{"formula": "Ag2CdSiTeSe3", "sg": "Cm, monoclinic", "case": "neutral Ag-site vacancy, Ag-rich limit", "xc": "r2SCAN+rVV10", "defect formation energy [eV]": 0.18}
{"formula": "Al2BiP", "sg": "I-42d, tetragonal", "case": "neutral Al-site vacancy, Al-rich limit", "xc": "r2SCAN", "defect formation energy [eV]": 3.06}
{"formula": "CrRe2O8", "sg": "P-3m1", "case": "neutral O vacancy, O-rich", "xc": "r2SCAN", "defect formation energy [eV]": 3.80}
{"formula": "1:2 ordered perovskite Ba3MgNb2O9", "case": "neutral O-site vacancy, O-rich limit", "xc": "r2SCAN", "defect formation energy [eV]": 6.52}
{"formula": "AgNiPd2O6", "sg": "C2/m", "case": "neutral O vacancy, O-rich", "xc": "r2SCAN", "defect formation energy [eV]": 1.51}
{"formula": "Sr5V3O13", "sg": "P63/m, hexagonal", "case": "neutral vanadium-site vacancy, V-rich limit", "xc": "r2SCAN", "defect formation energy [eV]": 12.33}
{"formula": "PrAu2In", "sg": "Fm-3m", "case": "neutral Au vacancy, Au-rich", "xc": "r2SCAN", "defect formation energy [eV]": 0.77}
{"formula": "CuSbTe", "sg": "C2/m, monoclinic", "case": "neutral Te-site vacancy, Te-rich limit", "xc": "r2SCAN+rVV10", "defect formation energy [eV]": 1.23}
{"formula": "NaSbTe2", "sg": "R-3m, rhombohedral", "case": "neutral Te-site vacancy, Te-rich limit", "xc": "r2SCAN+rVV10", "defect formation energy [eV]": 2.04}
{"formula": "MnPtSb6", "sg": "C2/m", "case": "neutral Pt vacancy, Pt-rich", "xc": "r2SCAN", "defect formation energy [eV]": 2.30}
{"formula": "Ca3Ga3N5", "sg": "P-1", "case": "neutral N vacancy, N-rich", "xc": "r2SCAN", "defect formation energy [eV]": 2.76}
{"formula": "CoSiO3", "sg": "Pbca", "case": "neutral O vacancy, O-rich", "xc": "r2SCAN", "defect formation energy [eV]": 5.13}
{"formula": "Hf6In2N", "sg": "Fm-3m, cubic", "case": "neutral N-site vacancy, N-rich limit", "xc": "r2SCAN", "defect formation energy [eV]": 3.36}
{"formula": "AgHg2GaSe4", "sg": "I-42m", "case": "neutral Ag vacancy, Ag-rich", "xc": "r2SCAN+rVV10", "defect formation energy [eV]": 0.79}
{"formula": "La3AgSn3", "sg": "C2/m, monoclinic", "case": "neutral Sn-site vacancy, Sn-rich limit", "xc": "PBEsol", "defect formation energy [eV]": 2.29}
{"formula": "BiAsTe3", "sg": "R3m, rhombohedral", "case": "neutral Te-site vacancy, Te-rich limit", "xc": "r2SCAN+rVV10", "defect formation energy [eV]": 1.31}
{"formula": "NaNdPdO3", "sg": "C2/m", "case": "neutral O vacancy, O-rich", "xc": "r2SCAN", "defect formation energy [eV]": 2.79}
{"formula": "MgCdSe2", "sg": "Pna21, orthorhombic", "case": "neutral Mg-site vacancy, Mg-rich limit", "xc": "r2SCAN", "defect formation energy [eV]": 5.37}
{"formula": "ZnSc2S4 thiospinel", "case": "neutral S-site vacancy, S-rich limit", "xc": "r2SCAN", "defect formation energy [eV]": 2.96}
{"formula": "CdZn3Te4", "sg": "P-4m2, tetragonal", "case": "neutral Te-site vacancy, Te-rich limit", "xc": "r2SCAN+rVV10", "defect formation energy [eV]": 2.64}
{"formula": "sulvanite-type Cu3TaS4", "sg": "P-43m, cubic", "case": "neutral S-site vacancy, S-rich limit", "xc": "r2SCAN", "defect formation energy [eV]": 4.16}
{"formula": "TlCaBr3", "sg": "Cmcm, orthorhombic", "case": "neutral Ca-site vacancy, Ca-rich limit", "xc": "r2SCAN+rVV10", "defect formation energy [eV]": 8.64}
{"formula": "defect chalcopyrite HgIn2Se4", "case": "neutral In-site vacancy, In-rich limit", "xc": "r2SCAN+rVV10", "defect formation energy [eV]": 3.63}
{"formula": "La4MgTi3O12", "sg": "P-1, triclinic", "case": "neutral O-site vacancy, O-rich limit", "xc": "r2SCAN", "defect formation energy [eV]": 6.32}